Simulation summary

MACE-MPA-0 (machine-learned potential) gives ZrHfN2 [C2/m] an average volume per atom of 11.9 Å3/atom.
MACE-MPA-0 (machine-learned potential) predicts that Ru3MoLi4P4 [Amm2] has an average volume per atom of 15.7 Å3/atom.